{"formula": "Ti2Rh3", "sg": "I4/mmm", "case": "(001) surface, 14.9 Å film", "xc": "r²SCAN+rVV10", "density of electronic states g(E) within roughly 0.2 eV on either side of the Fermi level [states/eV per atom]": 0.642}
{"formula": "Nb2CrRuN2", "sg": "P4mm", "case": "neutral N vacancy (next to 1 Cr and 5 Nb), 24-atom cell, from the pure elements", "xc": "HSE06", "remark": "doubtful: it includes the strain energy of another functional's geometry", "formation enthalpy [eV]": 0.19}
{"formula": "BiSbSeTe2", "sg": "P2/m", "xc": "PET-OMAD-S+D3(BJ) (machine-learned potential)", "ΔHf [eV/atom]": -0.24}
{"formula": "V9Cu", "sg": "Cmmm", "xc": "MACE-MPA-0 (machine-learned potential)", "Hill-averaged shear modulus GH [GPa]": 36.50, "E_Hill [GPa]": 102.3, "ν_VRH": 0.402, "speed of sound (longitudinal, polycrystalline) [km s⁻¹]": 5.811, "S-wave velocity of the polycrystalline material [km s⁻¹]": 2.357, "Debye characteristic temperature from elastic data [K]": 336.3}
{"formula": "Fe3CoNi(11-20) surface", "sg": "R3m", "case": "3.7 Å thin film", "xc": "r2SCAN", "remark": "not the ground state", "magnetic moment [μ_B/atom]": 2.32}
{"formula": "Zr2TiS3Se3", "case": "sheet", "xc": "r2SCAN", "conduction band minimum below the vacuum level [eV]": 5.49}
{"formula": "α-TeO2", "sg": "P41212", "case": "Br substituting for O, 1 in 16", "xc": "DD-r²SCANH", "remark": "doubtful", "calculated largest Eg near the Fermi energy [eV]": 2.007, "experiment": "undoped TeO2 (P41212): optical gap = 3.5 eV"}
{"formula": "In4GaBAs6", "sg": "P1", "case": "neutral indium monovacancy (VIn) (site 2 of 4), 36-site supercell", "xc": "r2SCAN", "average outward movement of the atoms coordinating the defect site [Å]": -0.312, "largest displacement of a host atom [Å]": 0.567}
{"formula": "Mg3CdZn2Se6", "sg": "Cm", "xc": "r²SCAN+D3(BJ)-ATM", "calculated largest Eg near the Fermi energy [eV]": 2.119, "calculated energy separation between the highest filled and lowest empty states [eV]": 2.119}
{"formula": "ErPdSb", "sg": "F-43m", "xc": "MGGAC", "density of electronic states g(E) within roughly 0.4 eV on either side of the Fermi level [states/eV per atom]": 1.342, "electron spin polarization in an energy window around EF [%]": -95.71, "largest on-site spin moment [μ_B]": 2.973}
{"formula": "AsSe2", "sg": "C2/m", "xc": "HSE06+D3", "calculated minimum direct band gap [eV]": 1.307}
{"formula": "Ti6IrCo(100) surface", "sg": "I4/mmm", "case": "6.4 Å thin film", "xc": "PBEsol", "work function Φ [eV]": 4.13}